DFT results

LaBiMn2O6 (Pmc21)
functional: r²SCAN+U
magnetisation: 0.76 T

monoclinic Cu2MgMn4(PO4)6 (C2, #5)
functional: r²SCAN+U
magnetisation: 0.36 T